Computed values

At the scalar-relativistic LDA level, an isolated pair of neutral Co and I atoms (lowest electronic state found, relative to the separate atoms) (remark: not checked against measurements) shows an interaction energy at a separation of 0.3 Å of 8813.0 eV, an interaction energy at a separation of 0.35 Å of 5935.4 eV, an interaction energy at a separation of 0.4 Å of 4155.7 eV, an interaction energy at a separation of 0.45 Å of 2973.5 eV, an interaction energy at a separation of 0.5 Å of 2120.7 eV and an interaction energy at a separation of 0.6 Å of 1135.2 eV.